Calculated properties

With r²SCAN+rVV10, we obtain for monoclinic Th2NaK3Te6 in C2/m an energy above the hull (EAH) of 30 meV per atom, a cohesive energy per atom of 4.05 eV/atom, a mass density of 5.08 g/cc and an energy of formation including the spin-orbit interaction of -1.408 eV/atom.
With r²SCAN+rVV10, we obtain for monoclinic C3H9N9O2 in P21 an energy above the hull (EAH) of 296 meV per atom, a cohesive energy per atom of 4.18 eV/atom and a mass density of 1.71 g/cc.